First-principles data

According to ωB97M-V//r2SCAN+rVV10, HCOOH adsorbed on GaN(0001), with NH2 on three in four of the top Ga atoms and NH3 on the rest (coverage 0.95 per nm², reacted: split into CHO2 (unbound) and H (on N), 1 O-H bond opened) (remark: not checked against measurements; the slab has an unscreened polarization field; other products may be lower) has a reactive adsorption energy from the gas (negative if exothermic) of -0.74 eV.
At the rev-vdW-DF2//r2SCAN+rVV10 level, acetylacetone (enol) adsorbed on bare Si(111), with adatoms and rest atoms (2×2) (coverage 0.65 per nm², reacted: split into C5H7O2 (on Si) and H (on Si), 1 O-H bond opened) (remark: the same calculation in r2SCAN+rVV10 missed its lab check; other products may be lower) shows a reactive adsorption energy from the gas (negative if exothermic) of -2.33 eV.